DFT results

Crystal  Space group  Functional  Result
TlMnNpSe3  P21/m  r2SCAN+rVV10  electron mass (along b) 2.2 m_e; electron mass (along c) 2.4 m_e
MnCo6As4  P-6m2  r²SCAN  volume 13 Å³/atom
LaMg2Au4Al  R-3m  r²SCAN  mean Bader charge (La) 1.67 e; mean Bader charge (Mg) 1.57 e; mean Bader charge (Au) -1.63 e; mean Bader charge (Al) 1.68 e
RbFeS2  Immm  HSE  computed least direct gap 2.60 eV